Simulation summary

Compound & Symmetry & Case & Method & Result \\
\hline
anti-Ruddlesden–Popper Ca$_{4}$As$_{2}$O & I4/mmm & - & a calculation of effective masses (r2SCAN on HSE06's structure, without spin-orbit coupling) & hole mass in the lightest direction 0.71 mₑ; hole mass in the heaviest direction 0.80 mₑ; holes' distance to the next band at their edge 0.02 eV; electrons' least distance to the next band, among the states near their edge 0.59 eV; holes' least distance to the next band, among the states near their edge 0.00 eV; mean mass of the heavier carrier in r2SCAN 0.77 mₑ \\
Cu$_{4}$Na$_{3}$Se$_{4}$ & P2/m & - & r2SCAN+rVV10 & lowest plasma frequency of any direction 0.40 eV; highest plasma frequency of any direction 3.89 eV; root-mean-square Fermi velocity 3.72 10⁵ m/s; resistivity times mean free path 39.3 10⁻¹⁶ Ω m²; resistivity times mean free path, along the best axis 13.7 10⁻¹⁶ Ω m²; resistivity times mean free path, along the worst axis 670.2 10⁻¹⁶ Ω m² \\
defect chalcopyrite Hg2GeSe4 & I-4 & - & hybrid DFT (HSE06) & formation energy -0.32 eV/atom \\
Co2Os3Ir4C & P-3m1 & - & DFT (r2SCAN) & reflectance at 58.4 nm by TDDFT 32.9 %; reflectance at 30.4 nm by TDDFT 2.39 %; depth of absorption at 58.4 nm by TDDFT 3.6 nm; depth of absorption at 30.4 nm by TDDFT 15.1 nm \\
TiCa$_{2}$GeO$_{6}$ & R$\bar{3}$ & - & DFT-PBEsol & formation energy -2.81 eV/atom \\
α-Mg$_{3}$Sb$_{2}$ & - & - & DFT (r2SCAN) & magnetic moment 0.00 μB/atom \\
PbZr$_{3}$ & I4/mmm & - & DFT (r2SCAN) & density 8.63 g/cm³; cohesive energy 5.18 eV/atom; states at Fermi level 0.879 per eV per atom \\
Pt2AlTaO8 & Imm2 & - & r2SCAN, at 300 K with vibrations & volume at 300 K with vibrations by r2SCAN 10.69 Å³ per atom \\
W$_{2}$PbBaO$_{8}$ & I$\bar{4}$ & temperature: 300 & Boltzmann equation in r2SCAN & mean lattice thermal conductivity in r2SCAN at 300 K 0.77 W/(m K); lattice thermal conductivity in its worst direction at 300 K by the Boltzmann equation in r2SCAN 0.75 W/(m K); ratio of the best direction's lattice thermal conductivity to the worst's at 300 K by the Boltzmann equation in r2SCAN 1.05; mean width of the phonons, as a share of their frequency, at 300 K by the Boltzmann equation in r2SCAN 6.2 %; share of the lattice thermal conductivity that is tunnelling between modes at 300 K by the Boltzmann equation in r2SCAN 40 % \\
AlSbO$_{3}$ & P$\bar{3}$1m & - & r2SCAN+D4 & magnetic moment 0.00 μB/atom \\
HoPd4Ge3 & P4/mmm & - & PBEsol, at 300 K with vibrations & volume at 300 K with vibrations by PBEsol 17.27 Å³ per atom \\
AlNaSiS$_{4}$ & I222 & - & DFT (r2SCAN) & electronic permittivity 3.83; lowest optical vibration at Γ 48 cm⁻¹; highest vibration at Γ, with the longitudinal shift 583 cm⁻¹; mean frequency of the polar vibrations 68 cm⁻¹ \\
AuLuH & P$\bar{6}$m2 & - & DFT (r2SCAN) & calculated band gap 0.00 eV \\
SrZnIn & P63/mmc & - & DFT (r2SCAN) & volume 27.4 Å³/atom \\
KFePdO4 & P2/m & - & DFT (r2SCAN) & magnetic moment 0.71 μB/atom \\
KNa7Be4I16 & P-1 & - & hybrid DFT (HSE06) & calculated band gap 5.03 eV \\
ThCl3 & P63/m & no spin & DFT (r2SCAN) & volume 26.9 Å³/atom \\
BeNiCoSi & R$\bar{3}$m & - & DFT (r2SCAN) & density 6.63 g/cm³; energy above competing phases 13 meV/atom; cohesive energy 4.96 eV/atom; states at Fermi level 0.36 per eV per atom \\
RuO2 & P42/mnm & wavelength: 633, thickness: 200 & DFT-PBEsol & yellowness b* 5; chroma C* 43; share of sunlight that a flat surface absorbs 44 %; transmittance of daylight through a film 200 nm thick 4 %; width of the hyperbolic range of photon energy 0.00 eV; contrast of the reflectance between polarisations at 633 nm 8 points \\
CuPN$_{2}$ & R$\bar{3}$m & - & DFT (r2SCAN) & formation energy -0.12 eV/atom \\
CuLuSi & P$\bar{6}$m2 & - & DFT (r2SCAN) & density 8.57 g/cm³; energy above competing phases 30 meV/atom; cohesive energy 4.95 eV/atom; states at Fermi level 0.41 per eV per atom \\
Al$_{2}$Ru$_{2}$CaB & P4/mmm & - & DFT (r2SCAN) & density 5.25 g/cm³; energy above competing phases 23 meV/atom; states at Fermi level 0.36 per eV per atom \\
SnCaCs$_{2}$O$_{4}$ & P2$_{1}$/m & temperature: 300 & DFT (r2SCAN) & lattice thermal conductivity in its best direction at 300 K by the Boltzmann equation in r2SCAN 1.29 W/(m K); mean lattice thermal conductivity with one isotope of each element at 300 K by the Boltzmann equation in r2SCAN 1.17 W/(m K); share of the heat-carrying phonons' scattering that is by four-phonon collisions at 300 K by the Boltzmann equation in r2SCAN 18 %; free path beyond which half of the heat is carried at 300 K by the Boltzmann equation in r2SCAN 7.5 nm \\
PbTlSeBr & P4/mmm & - & optB86b-vdW & density 7.43 g/cm³; energy above competing phases 115 meV/atom \\